Computed values

zinc-blende GaAs (F-43m), Li on Ga's site, charge -2; DFT-r2SCAN; average net Bader charge of 4 arsenic atoms at a distance of 2.4 Å from the defect centre: -0.77 e; average net Bader charge of 11 gallium atoms at a distance of 4.0 Å from the defect centre: 0.66 e
Si (Fd-3m, #227), arsenic on a silicon site at a coherent twin boundary (CTB) on (111), in the q = +1 charge state; DFT-r2SCAN; Bader charge on As at the site closest to the fault plane: -1.19 e; shortest interatomic distance from As at the site adjacent to the fault plane (closest site): 2.425 angstrom; Bader charge on As in the bulk-like region far from the fault: -1.21 e; nearest-neighbor distance of As far from the fault: 2.424 angstrom
Ir (Fm-3m, #225), arsenic on an iridium site at a coherent twin boundary (CTB) on (111); DFT-r2SCAN; Bader charge on As at the site closest to the fault plane: 0.34 e; shortest interatomic distance from As at the site adjacent to the fault plane (closest site): 2.734 angstrom; Bader charge on As in the bulk-like region far from the fault: 0.35 e; nearest-neighbor distance of As far from the fault: 2.726 angstrom; relaxation volume far from the fault: 1.3 Å³
α-Al2O3 (R-3c, #167), point defect As_Al, charge -2, atom: As with 3 O at 2.00 Å, part of the defect; DFT-r2SCAN; net Bader charge on As in the ground state: 0.56 e
Ge (Fd-3m, #227), Ge-site As at the (111) ISF, q = 0, including its carrier, as in heavily doped material; r2SCAN (VASP); Bader charge on As at the site closest to the fault plane: -0.4 e; distance from As on the site closest to the fault plane to its nearest Ge neighbor: 2.508 angstrom; off-center displacement of As at the site closest to the fault plane: 0.01 angstrom; Bader charge on As in the bulk-like region far from the fault: -0.4 e; smallest arsenic–germanium separation well away from the fault: 2.506 angstrom; off-site shift Δr(As) at a site remote from the fault: 0.00 angstrom
CuAu-I ordered InGaAs2 (P-4m2), C on As's site, In and Ga in alternate (001) planes (the real alloy is mostly random), charge -1, atom: As with 2 Ga at 2.50 to 2.57 Å and 2 In at 2.62 Å, 4.0 Å from the defect; DFT-r2SCAN; net Bader charge on As in the ground state: -0.71 e; Bader charge difference Δq of As (defective minus pristine crystal): -0.02 e
gaseous trimethylarsine (AsMe3), As atom (bonded to 3 C), free molecule; r2SCAN on r2SCAN+rVV10 geometries; net Bader charge of the arsenic atom in the ground state: 0.82 e; As Bader charge (core-hole state, incl. hole charge): 0.64 e
InN (P63mc, #186), arsenic on a nitrogen site at an I1-type (0001) stacking fault, in the q = 0 charge state; DFT-r2SCAN; Bader charge on As at the site closest to the fault plane: -1.00 e; shortest interatomic distance from As at the site adjacent to the fault plane (closest site): 2.493 angstrom; Bader charge on As in the bulk-like region far from the fault: -1.01 e; nearest-neighbor distance of As far from the fault: 2.491 angstrom; relaxation volume far from the fault: 18.9 Å³